crystal	case	functional	remark	mean Sr–X distance (X = bonded atom) [Å]	shortest bond distance involving strontium [Å]	effective CN of Sr atoms	maximum strontium offset with respect to its site in the ideal structure [Å]	mean Zr–X distance (X = bonded atom) [Å]	shortest bond distance involving zirconium [Å]
(Ga, F) co-substituted perovskite SrZrO3 (1 Ga on Zr sites and 1 F on O sites per 8 formula units)	lowest arrangement found, stress-free, space group P1	r2SCAN+rVV10	not checked against measurements	2.675	2.490	8	0.21	2.089	1.975